* ScAlN2 (space group P4/mmm): PW91 theoretical VBM–CBM gap 0.71 eV
* 2H-LiNbS2 (space group P63/mmc): DFT (LDA) theoretical VBM–CBM gap 0.66 eV